Simulation summary

Calculations on the gas-phase reaction Al(N(CH3)2)2(Me-amd) → AlH(N(CH3)2)(Me-amd) + CH3NCH2 (Me-amd: N,N'-dimethylacetamidinate) with r²SCAN-D4//PBE0-D3(BJ) (remark: the same calculation in ωB97M-V missed its lab check on main-group barriers) yield an activation enthalpy at 298 K (one step) of 194.7 kJ/mol.
Calculations on the gas-phase abstraction Ir(EtCp)(chd) + CH3 → Ir(cyclo[C(CH2CH2)CHCHCHCH])(chd) + CH4 (chd: 1,3-cyclohexadiene) with PBE0-D3(BJ)//ωB97X-D3(BJ) (remark: the same calculation in ωB97M-V missed its lab check on activation energies) yield an activation enthalpy at 298 K (from separated reactants, doublet path) of 42.6 kJ/mol.
With ωB97M(2)//PBE0-D3(BJ), we obtain for the gas-phase reaction SeCl2 + NH3 → SeCl(NH2) + HCl (remark: not checked against measurements; the barrier from the reactants' complex may be much higher) an activation enthalpy at 298 K (one step, from separated reactants) of 12.1 kJ/mol.
With ωB97M-V//ωB97X-D3(BJ), we obtain for the gas-phase protolysis RhCp(CO)2 + HI → RhI(CO)2 + CpH (remark: this method missed its lab check on activation energies) an activation enthalpy at 298 K (from separated reactants, singlet path) of 93.3 kJ/mol.
Calculations on the gas-phase reaction Sr(C5Me5)2 + HF → Sr(C5Me5)F + C5Me5H with PBE0-D3(BJ) (remark: not checked against measurements; the saddle lies below the separated products; the reactants first form a complex; the barrier from the reactants' complex may be much higher) yield an activation enthalpy at 298 K (one step, from separated reactants) of -56.3 kJ/mol and an activation entropy at 298 K and 1 bar (one step, from separated reactants) of -144 J/(mol K).
With PW6B95-D3(BJ)//ωB97X-D3(BJ), we obtain for the gas-phase oxidative addition RhH(CO)3 + H2O → RhH2(OH)(CO)3 (remark: the same calculation in ωB97M-V missed its lab check on activation energies) an activation enthalpy at 298 K (from separated reactants, singlet path) of 167.3 kJ/mol.
Calculations on the gas-phase reaction Si(CH3)3(N(C(CH3)(NCH3))(CH3)) → HMe-amd + Si(CH2)(CH3)2 (HMe-amd: N,N'-dimethylacetamidine) with ωB97M-V//PBE0-D3(BJ) (remark: this method missed its lab check on main-group barriers) yield an activation enthalpy at 298 K (one step) of 267.4 kJ/mol.
Calculations on TaCl5 + SiH2Cl2 → TaHCl4 + SiHCl3 (gas-phase ligand exchange) with CCSD(T)//ωB97X-D3(BJ) (remark: not checked against measurements; its basis overbinds saddles with such heavy atoms, so the barrier is probably too low) yield an activation enthalpy at 298 K (from separated reactants, singlet path) of 67.0 kJ/mol.
Calculations on the gas-phase reaction Zn(C2H5)Br → ZnHBr + C2H4 with CCSD(T)//PBE0-D3(BJ) (remark: the same calculation in ωB97M-V missed its lab check on main-group barriers) yield an activation enthalpy at 298 K (one step) of 212.1 kJ/mol.
With RPBE//PBE0-D3(BJ), we obtain for the gas-phase reaction Cu(dmap)2 → CuH(dmap) + CH3N(CH3)CH2C(CH3)O (dmap: 1-dimethylamino-2-propoxide) (remark: the same calculation in ωB97M-V missed its lab check on main-group barriers) an activation enthalpy at 298 K (one step) of 121.6 kJ/mol.
With ωB97M(2)//PBE0-D3(BJ), we obtain for the gas-phase reaction AlH2(OEt) → AlH2(OH) + C2H4 (remark: not checked against measurements) an activation enthalpy at 298 K (one step) of 267.6 kJ/mol.
With CCSD(T)//ωB97X-D3(BJ), we obtain for SiCl(CH3)3 + SiH2 → CH3Si(CH3)2SiH2Cl (insertion, gas phase) (remark: the same calculation in ωB97M-V missed its lab check on activation energies) an activation enthalpy at 298 K (from separated reactants, singlet path) of 0.3 kJ/mol.
With PBE0-D3(BJ)//ωB97X-D3(BJ), we obtain for the gas-phase abstraction Ru(dmbd)(CO)3 + OH → Ru(CH3C(CH2)C(CH2)CH2)(CO)3 + H2O (dmbd: 2,3-dimethylbutadiene) (remark: the same calculation in ωB97M-V missed its lab check on activation energies) an activation enthalpy at 298 K (from separated reactants, doublet path) of -17.4 kJ/mol.
Calculations on the gas-phase reaction AlEt3 → AlHEt2 + C2H4 with ωB97M-V//PBE0-D3(BJ) (remark: this method missed its lab check) yield an activation enthalpy at 298 K (one step) of 123.7 kJ/mol, a Gibbs energy of activation at 298 K and 1 bar (one step) of 130 kJ/mol, a Gibbs energy of activation at 500 K and 1 bar (one step) of 132 kJ/mol and a Gibbs energy of activation at 700 K and 1 bar (one step) of 134 kJ/mol.
Calculations on the gas-phase reaction SnH3(NHtBu) → SnH3(NH2) + Me2C=CH2 with PBE0-D3(BJ) (remark: not checked against measurements) yield an activation enthalpy at 298 K (one step) of 258.9 kJ/mol and an activation entropy at 298 K and 1 bar (one step) of 2 J/(mol K).
With r²SCAN-D4//ωB97X-D3(BJ), we obtain for the gas-phase addition pathway from MoO2F2 + CH3OH to MoO(CH3O)(OH)F2 (remark: not checked against measurements) an activation enthalpy at 298 K (from separated reactants, singlet path) of 23.0 kJ/mol.
Calculations on RhCl(PF3)2 + CH3OH → RhH(CH3O)Cl(PF3)2 (gas phase, oxidative addition) with PBE0-D3(BJ)//ωB97X-D3(BJ) (remark: the same calculation in ωB97M-V missed its lab check on activation energies) yield an activation enthalpy at 298 K (from separated reactants, singlet path) of 66.8 kJ/mol.
With r²SCAN-D4//ωB97X-D3(BJ), we obtain for the gas-phase reaction C6H5NH2 + cyclo[OSiH2OSiH2] → C6H5NHSiH2OSiH2OH (second reactant: a molecular model of a siloxane ring of two Si; surface modeled: silica) (remark: not checked against measurements) an activation enthalpy at 298 K (from separated reactants, singlet path) of 39.1 kJ/mol.
Calculations on the gas-phase reaction InH3 + H2S → InH2(SH) + H2 with r²SCAN-D4//PBE0-D3(BJ) (remark: not checked against measurements; the barrier from the reactants' complex may be much higher) yield an activation enthalpy at 298 K (one step, from separated reactants) of 6.6 kJ/mol.
With PBE0-D3(BJ), we obtain for the gas-phase reaction Sn(NiPr2)4 → Sn(NHiPr)(NiPr2)3 + propene (remark: not checked against measurements) an activation enthalpy at 298 K (one step) of 251.3 kJ/mol and an activation entropy at 298 K and 1 bar (one step) of -3 J/(mol K).
Calculations on the gas-phase reaction Hf(N(CH3)2)3Cp → Hf(CH3NCH2)(N(CH3)2)Cp + HN(CH3)2 with rev-vdW-DF2//PBE0-D3(BJ) (remark: the same calculation in ωB97M-V missed its lab check on main-group barriers; the saddle lies below the separated products) yield an activation enthalpy at 298 K (one step) of 119.4 kJ/mol.
Calculations on the gas-phase reaction Al(iPr-amd)(C2H5)2 → AlH(iPr-amd)(C2H5) + C2H4 (iPr-amd: N,N'-diisopropylacetamidinate) with RPBE//PBE0-D3(BJ) (remark: the same calculation in ωB97M-V missed its lab check on main-group barriers) yield an activation enthalpy at 298 K (one step) of 198.3 kJ/mol.
Calculations on gas-phase protolytic ligand exchange between NbF5 and HN(CH3)2 forming Nb(N(CH3)2)F4 and HF with PBE0-D3(BJ)//ωB97X-D3(BJ) (remark: the same calculation in ωB97M-V missed its lab check on activation energies) yield an activation enthalpy at 298 K (from separated reactants, singlet path) of 37.4 kJ/mol.
With PBE0-D3(BJ)//ωB97X-D3(BJ), we obtain for the gas-phase abstraction SiH2(CH3)2 + OH → SiH(CH3)2 + H2O (remark: the same calculation in ωB97M-V missed its lab check on activation energies) an activation enthalpy at 298 K (from separated reactants, doublet path) of -8.8 kJ/mol.
Calculations on the gas-phase reaction Sn(OEt)4 → Sn(OH)(OEt)3 + C2H4 with r²SCAN-D4//PBE0-D3(BJ) (remark: not checked against measurements) yield an activation enthalpy at 298 K (one step) of 233.3 kJ/mol.
With r²SCAN-D4//ωB97X-D3(BJ), we obtain for the gas-phase oxidative addition Pt(CH3)2(cod) + SiH4 → PtH(SiH3)(CH3)2(cod) (cod: 1,5-cyclooctadiene) (remark: the same calculation in ωB97M-V missed its lab check on activation energies) an activation enthalpy at 298 K (from separated reactants, singlet path) of 57.0 kJ/mol.
With PBE0-D3(BJ), we obtain for the gas-phase reaction Si(NMe2)4 + H2O → Si(NMe2)3(OH) + HNMe2 (remark: not checked against measurements; the barrier from the reactants' complex may be much higher) an activation enthalpy at 298 K (one step, from separated reactants) of 96.3 kJ/mol and an activation entropy at 298 K and 1 bar (one step, from separated reactants) of -163 J/(mol K).
With PBE0-D3(BJ)//ωB97X-D3(BJ), we obtain for the gas-phase reaction SiH2I2 + N2H4 → SiHI2NHNH2 + H2 (remark: the same calculation in ωB97M-V missed its lab check on activation energies) an activation enthalpy at 298 K (from separated reactants, singlet path) of 109.4 kJ/mol.
Calculations on the gas-phase protolysis WF6 + HN(CH3)2 → W(N(CH3)2)F5 + HF with PBE0-D3(BJ)//ωB97X-D3(BJ) (remark: the same calculation in ωB97M-V missed its lab check on activation energies) yield an activation enthalpy at 298 K (from separated reactants, singlet path) of 80.1 kJ/mol.
Calculations on the gas-phase reaction SiHMe3 + NH3 → SiMe3(NH2) + H2 with ωB97M-V//PBE0-D3(BJ) (remark: not checked against measurements; the barrier from the reactants' complex may be much higher) yield an activation enthalpy at 298 K (one step, from separated reactants) of 172.9 kJ/mol, a Gibbs energy of activation at 298 K and 1 bar (one step, from separated reactants) of 216 kJ/mol, a Gibbs energy of activation at 500 K and 1 bar (one step, from separated reactants) of 246 kJ/mol and a Gibbs energy of activation at 700 K and 1 bar (one step, from separated reactants) of 275 kJ/mol.
With CCSD(T)//PBE0-D3(BJ), we obtain for the gas-phase reaction GeCl4 + H2S → GeCl3(SH) + HCl (remark: not checked against measurements; the barrier from the reactants' complex may be much higher) an activation enthalpy at 298 K (one step, from separated reactants) of 139.1 kJ/mol.
Calculations on the gas-phase oxidative addition Ir(MeCp) + NH3 → IrH(MeCp)(NH2) with r²SCAN-D4//ωB97X-D3(BJ) (remark: the same calculation in ωB97M-V missed its lab check on activation energies; strong spin-orbit coupling is left out) yield an activation enthalpy at 298 K (from separated reactants, singlet path) of -86.3 kJ/mol.